compound & system & functional & remark & result \\
\hline
a-Al2O3/bixbyite In2O3(001) & O vacancy with added F (charge +1; 1.4 Å into the amorphous Al2O3 from the interface; nearest its centre are F at 0.0 Å, Al at 1.7 Å and O at 2.5 Å) in a stack & PBEsol on HSE06 geometries & atoms' shifts narrowly missed their lab check; one small model of the interface & change in initial-state Al 2p binding energy caused by the defect at one atom 1.7 Å from its centre 0.48 eV; change in initial-state O 1s binding energy caused by the defect at one atom 2.5 Å from its centre 0.51 eV; change in initial-state O 1s binding energy caused by the defect at one atom 2.7 Å from its centre 0.28 eV; change in initial-state In 3d binding energy caused by the defect at one atom 2.7 Å from its centre 0.58 eV; change in initial-state O 1s binding energy caused by the defect at one atom 2.8 Å from its centre 0.43 eV; change in initial-state Al 2p binding energy caused by the defect at one atom 2.8 Å from its centre 0.55 eV \\
Al2O3 on (0001) Al0.25Ga0.75N & O vacancy (charge 0; 1.7 Å into the amorphous Al2O3 from the interface at the N face (000-1) of Al0.25Ga0.75N; nearest its centre are H at 0.4 Å, Al at 1.9 Å and Al at 2.0 Å) in a stack & PBEsol on HSE06 geometries & atoms' shifts narrowly missed their lab check; one small model of the interface; the glass has partly ordered; atoms move off their sites; a bond of the stack has broken & change in initial-state Al 2p binding energy caused by the defect at one atom 1.9 Å from its centre 0.54 eV; change in initial-state Al 2p binding energy caused by the defect at one atom 2.0 Å from its centre 0.46 eV; change in initial-state O 1s binding energy caused by the defect at one atom 2.3 Å from its centre 0.75 eV; change in initial-state Al 2p binding energy caused by the defect at one atom 2.4 Å from its centre 0.12 eV; change in initial-state O 1s binding energy caused by the defect at one atom 2.4 Å from its centre 0.85 eV; change in initial-state O 1s binding energy caused by the defect at one atom 2.7 Å from its centre 0.35 eV \\